Q: What does hybrid DFT (HSE06) give for Ca3SeC3 [Cmmm] (+0.5% uniaxial strain along [010])?
A: The unit-cell parameter a is 5.549 Å, the unit-cell parameter b is 10.90 Å, the c is 4.896 Å, the mass per unit volume is 2.638 g/cm^3, the avg. NN distance r<sub>NN</sub> is 2.000 Å and the shortest Se–neighbor distance in the first coordination shell is 2.775 Å.

Task: estimate the DFT (r2SCAN) result for rhombohedral CaLaAsTe [R3m].
Answer: unit-cell parameter a 4.448 Å, c 21.89 Å, mass per unit volume 5.069 g/cm^3 and avg. NN distance r<sub>NN</sub> 3.079 Å

Task: estimate the DFT (r2SCAN) result for orthorhombic BeZn<sub>2</sub>S<sub>3</sub> [Imm2] (at a pressure of 9 GPa).
Answer: unit-cell parameter a 3.559 Å, unit-cell parameter b 10.72 Å, c 5.096 Å, mass per unit volume 4.030 g/cm^3, avg. NN distance r<sub>NN</sub> 2.122 Å and shortest Be–neighbor distance in the first coordination shell 2.043 Å

Task: estimate the hybrid DFT (HSE06) result for tetragonal ScGaAlN<sub>3</sub> [I4mm] (+4.5% biaxial strain parallel to (110)).
Answer: unit-cell parameter a 3.072 Å, c 13.18 Å, mass per unit volume 4.920 g/cm^3, avg. NN distance r<sub>NN</sub> 2.053 Å, shortest Sc–neighbor distance in the first coordination shell 2.091 Å and longest center-to-vertex distance in the Sc coordination polyhedron 2.303 Å